First-principles data

| Crystal | Symmetry | Case | Theory | Remark | Result |
|---|---|---|---|---|---|
| amorphous Al2O3 with 7.2 OH per nm² | - | reaction benzotriazole → C6H4N3* + H* (by N-H scission), 1.11 nm² cell | ωB97M-V//r²SCAN+rVV10 | not checked against measurements; one patch of a glass that a learned potential made; other bonds change too; the slab has a lower form | ΔE_rxn (separated reactants → adsorbed products) -1.11 eV |
| C2H5(a) → CH3CH(a) + H(a) on CoSi(100)-Co/Si | - | - | rev-vdW-DF2 | - | C-H bond length in the transition state (breaking bond) 1.83 angstrom; ν‡ (magnitude of the imaginary frequency, fixed slab) 418 1/cm; net Bader charge of the adsorbate at the transition state -0.83 e; E_ZPE(TS) − E_ZPE(IS) -0.12 eV |
| Si3N4(0001) (β phase, NH2: 6.0 nm⁻², NH: 6.0 nm⁻²) | - | surface N atom (bonded to 2 H and Si, and to Al of the adsorbate; donating an H bond to N; level with the adsorbate-free surface's top heavy atom; one of 2 alike) beside the adsorbed product of the step N-AlMe2* + NH3 → N-AlMe(NH2)* + CH4 (earlier: AlMe3 monomer binds at N-H and loses Me as CH4), adsorbed at an areal density of 0.67/nm² | PBEsol ΔSCF on r²SCAN+rVV10 geometries | its lab check passed, but had no case like this; the product may have lower forms | binding energy E_b of the nitrogen 1s level with respect to the vacuum level of the surface without adsorbates (calibrated to one measured line) 402.82 eV; N 1s relative binding energy (substrate line set to zero) 2.27 eV |
| Heusler ScCu2In | Fm-3m | r2SCAN structure | DFT-HSE06 | - | Fermi velocity averaged over the Fermi surface 7.84 ×10⁵ m/s |
| gas-phase dissociative electron attachment e⁻ + AlMe2(OCH2CF3) → AlMe(OCH2CF3) + CH3⁻ | - | - | PBE0-D3(BJ)//ωB97X-D3(BJ) | not checked against measurements | 0 K thermochemical threshold energy 3.48 eV |
| tetragonal (P42/nmc) Hf0.5Zr0.5O2 with Gd on 3.12% of the cation sites and F on 1.56% of the anion sites | - | stress-free, one quasi-random Zr16Hf15GdO63F cell | r²SCAN+rVV10 | not checked against measurements | pseudocubic lattice parameter, shortest axis 5.077 angstrom; intermediate pseudocubic lattice parameter 5.080 angstrom; maximum pseudocubic lattice parameter 5.200 angstrom |
| N2/TaSi2(10-12) (Si-terminated) | - | - | r²SCAN+rVV10//rev-vdW-DF2 | the same calculation in rev-vdW-DF2 missed its lab check on binding energies | harmonic Gibbs free energy of adsorption at 10 Pa and 200 °C 0.70 eV; harmonic Gibbs free energy of adsorption at 10 Pa and 300 °C 0.93 eV; harmonic Gibbs free energy of adsorption at 10 Pa and 400 °C 1.15 eV |
| organosilicate glass (SiCOH) with two methyl groups to three Si (modelled as Si27C18O45H54) | - | one Ne atom, at one cell's bottleneck, centred 1.91 Å from the nearest atom of the undisturbed glass, closest contact Ne to H 2.45 Å | PBE0-D3(BJ) on r²SCAN+rVV10 geometries | not checked against measurements; the glass is a bond-switching model; a lower path may be missing | E_a for permeation (highest transition state on the easiest route through the glass vs. the free gas) 0.04 eV; percolation barrier for diffusion through the glass, measured from the deepest site 0.13 eV |
| initially clean (10-10) facet of wurtzite-phase ZnO with HF adsorbed to an areal density of 8.9 × 10¹⁴ cm⁻² | - | cell area 1.34 nm² | RPBE//r²SCAN+rVV10 | a rebuilt layer, which a real surface needn't reach | vacuum-level shift ΔE_vac from the unmodified surface, with the slab-interior potential as reference 0.66 eV |
| the gas-phase dissociative electron attachment e⁻ + BH2(iPr) → BH2⁻ + iPr | - | - | CCSD(T)//ωB97X-D3(BJ) | not checked against measurements; a ground state's spin is unsure | 0 K thermochemical threshold energy 3.92 eV |
| gaseous BiMe3 | - | - | PBE0-D3(BJ) | - | Bi-L bond length (L bound through C) 2.250 angstrom; intrinsic atomic orbital charge on the central Bi 0.73 e; atoms-in-molecules (AIM) charge of the central Bi atom 0.95 e |
| clean W(110) | - | HfCl4 adsorbed on a full inhibitor layer of benzotriazole (bound by benzotriazole → C6H5N3*; 2.0 per nm²), less one molecule per cell,, supercell area of 1.48 nm² | r²SCAN+rVV10 | not checked against measurements | molecular adsorption energy (negative if bound) -3.23 eV |